| Crystal | Case | Functional | Remark | Result |
|---|---|---|---|---|
| interstitial H in amorphous InGaZnO4 of low density (4.75 g/cm³) | 168-atom sample no. 5 | HISS + transition-state theory with r²SCAN prefactors | a learned potential made the glass; the activation energy is too high, to judge by measurements | log10 of the defect diffusion coefficient in cm²/s at 100 °C, with the Fermi level at the CBM and trapping at charge -1 -22.3; log10 of the defect diffusion coefficient in cm²/s at 200 °C, with the Fermi level at the CBM and trapping at charge -1 -17.8; log10 of the defect diffusion coefficient in cm²/s at 300 °C, with the Fermi level at the CBM and trapping at charge -1 -14.9; log10 of the defect diffusion coefficient in cm²/s at 400 °C, with the Fermi level at the CBM and trapping at charge -1 -12.9 |
| oxygen vacancy in 1:3:6 amorphous In-Ga-Zn oxide (In:Ga:Zn cation ratio) | model 2 (154 atoms/cell) | r²SCAN + transition-state theory | a learned potential made the glass; not checked against measurements; corrected for the glass's own relaxation | log10 of the defect diffusion coefficient in cm²/s at 100 °C, with the Fermi level at the CBM and trapping at charge 0 -23.8; log10 of the defect diffusion coefficient in cm²/s at 200 °C, with the Fermi level at the CBM and trapping at charge 0 -18.9; log10 of the defect diffusion coefficient in cm²/s at 300 °C, with the Fermi level at the CBM and trapping at charge 0 -15.8; log10 of the defect diffusion coefficient in cm²/s at 400 °C, with the Fermi level at the CBM and trapping at charge 0 -13.6 |